Simulation summary

| compound | case | method | remark | result |
|---|---|---|---|---|
| the gas-phase reaction TeH(SiMe3) → TeH + SiMe3 | - | PBE0-D3(BJ) | spin-orbit coupling is treated only roughly | BDE at 298 K 280.0 kJ mol⁻¹; ΔS(298 K, 1 bar) for the reaction 142 J/(mol K) |
| gas-phase reaction CrO2(OtBu)2 → CrO2(OtBu) + OtBu | - | r²SCAN-D4//PBE0-D3(BJ) | not checked against measurements | BDE at 298 K 336.0 kJ mol⁻¹ |
| gas-phase reaction TaCl4(SMe) → TaCl4 + SMe | - | CCSD(T)//PBE0-D3(BJ) | not checked against measurements | BDE at 298 K 266.3 kJ mol⁻¹ |
| gas-phase reaction RuCpMe(CO)2 → RuCp(CO)2 + Me | - | ωB97M(2)//PBE0-D3(BJ) | not checked against measurements | BDE at 298 K 246.2 kJ mol⁻¹ |
| gas-phase reaction Ti(iPr)(OMe)3 → Ti(OMe)3 + iPr | - | PBE0-D3(BJ) | - | BDE at 298 K 197.8 kJ mol⁻¹; ΔS(298 K, 1 bar) for the reaction 219 J/(mol K) |
| gas-phase reaction InH2Br → InH2 + Br | - | r²SCAN-D4//PBE0-D3(BJ) | not checked against measurements | BDE at 298 K 357.6 kJ mol⁻¹ |
| gas-phase reaction ZnEt2(NH2Me) → ZnEt2 + MeNH2 | - | ωB97M-V//PBE0-D3(BJ) | not checked against measurements | BDE at 298 K 41.5 kJ mol⁻¹; ΔrG (298 K, 1 bar) -7 kJ mol⁻¹; ΔrG (500 K, 1 bar) -41 kJ mol⁻¹; ΔrG (700 K, 1 bar) -74 kJ mol⁻¹ |
| gas-phase reaction AlMe2(OMe) → AlMe2 + OMe | - | r²SCAN-D4//PBE0-D3(BJ) | not checked against measurements | BDE at 298 K 457.1 kJ mol⁻¹ |
| gas-phase reaction Cr(CO)5(NH3) → Cr(CO)5 + NH3 | - | ωB97M-V//PBE0-D3(BJ) | this method missed its lab check | BDE at 298 K 112.0 kJ mol⁻¹; ΔrG (298 K, 1 bar) 68 kJ mol⁻¹; ΔrG (500 K, 1 bar) 37 kJ mol⁻¹; ΔrG (700 K, 1 bar) 7 kJ mol⁻¹ |
| gas-phase reaction HfFCl3 → HfCl3 + F | - | r²SCAN-D4//PBE0-D3(BJ) | not checked against measurements | BDE at 298 K 659.2 kJ mol⁻¹ |
| the gas-phase reaction SiMe3(NHiPr) → SiMe3 + NHiPr | - | ωB97M(2)//PBE0-D3(BJ) | not checked against measurements | BDE at 298 K 435.5 kJ mol⁻¹ |
| gas-phase reaction Pt(MeCp)Me3 → PtMe3 + MeCp | - | r²SCAN-D4//PBE0-D3(BJ) | not checked against measurements | BDE at 298 K 276.0 kJ mol⁻¹ |
| gas-phase reaction In(iBu)Cl2 → InCl2 + iBu | - | r²SCAN-D4//PBE0-D3(BJ) | not checked against measurements | BDE at 298 K 229.3 kJ mol⁻¹ |
| the gas-phase reaction AsF2 → AsF + F | - | r²SCAN-D4//PBE0-D3(BJ) | - | BDE at 298 K 448.4 kJ mol⁻¹ |
| gas-phase reaction SiBr(NMe2)3 → SiBr(NMe2)2 + NMe2 | - | ωB97M-V//PBE0-D3(BJ) | not checked against measurements | BDE at 298 K 412.3 kJ mol⁻¹; ΔrG (298 K, 1 bar) 355 kJ mol⁻¹; ΔrG (500 K, 1 bar) 315 kJ mol⁻¹; ΔrG (700 K, 1 bar) 275 kJ mol⁻¹ |
| gas-phase reaction SeMe(CF3) → SeMe + CF3 | - | PBE0-D3(BJ) | - | BDE at 298 K 258.6 kJ mol⁻¹; ΔS(298 K, 1 bar) for the reaction 165 J/(mol K) |
| the gas-phase reaction GeH2(NMe2)2 → GeH2(NMe2) + NMe2 | - | ωB97M(2)//PBE0-D3(BJ) | not checked against measurements | BDE at 298 K 302.7 kJ mol⁻¹ |
| gas-phase reaction W(NtBu)2(NEt2)2 → W(NtBu)2(NEt2) + NEt2 | - | r²SCAN-D4//PBE0-D3(BJ) | not checked against measurements | BDE at 298 K 335.6 kJ mol⁻¹ |
| gas-phase reaction SiF2Cl2 → SiF2Cl + Cl | - | CCSD(T)//PBE0-D3(BJ) | - | BDE at 298 K 477.7 kJ mol⁻¹ |
| gas-phase reaction CdI2 → CdI + I | - | ωB97M-V//PBE0-D3(BJ) | - | BDE at 298 K 275.8 kJ mol⁻¹; ΔrG (298 K, 1 bar) 235 kJ mol⁻¹; ΔrG (500 K, 1 bar) 205 kJ mol⁻¹; ΔrG (700 K, 1 bar) 175 kJ mol⁻¹ |
| the gas-phase reaction ZrCl3(dmp) → ZrCl3 + dmp | dmp: 3-dimethylaminopropyl | r²SCAN-D4//PBE0-D3(BJ) | not checked against measurements | BDE at 298 K 342.5 kJ mol⁻¹ |
| gas-phase reaction TiCl4(SMe2) → TiCl4 + Me2S | - | PBE0-D3(BJ) | not checked against measurements | BDE at 298 K 54.5 kJ mol⁻¹; ΔS(298 K, 1 bar) for the reaction 154 J/(mol K) |
| the gas-phase reaction TaCpCl4 → TaCl4 + Cp | - | CCSD(T)//PBE0-D3(BJ) | not checked against measurements | BDE at 298 K 287.5 kJ mol⁻¹ |
| gas-phase reaction GeCl2(OH)2 → GeCl2(OH) + OH | - | ωB97M-V//PBE0-D3(BJ) | not checked against measurements | BDE at 298 K 411.4 kJ mol⁻¹; ΔrG (298 K, 1 bar) 363 kJ mol⁻¹; ΔrG (500 K, 1 bar) 330 kJ mol⁻¹; ΔrG (700 K, 1 bar) 297 kJ mol⁻¹ |